Simulation summary

Crystal & Symmetry & Theory & Result & experiment \\
\hline
MnAu2 & I4/mmm & r2SCAN & magnetisation 0.98 T; spin polarisation at Fermi level -14 % & saturation moment per atom = 1.16 μB (tetragonal, in a saturating field, field-induced ferromagnetic state, extrapolated to infinite field and 0 K, magnetization) \\
VWMoMn & F-43m & r2SCAN & shear modulus 111 GPa; Young's modulus 275 GPa; Poisson ratio 0.24; density 11.1 g/cm³; hydrostatic bulk modulus 173 GPa; universal anisotropy index 0.13 & - \\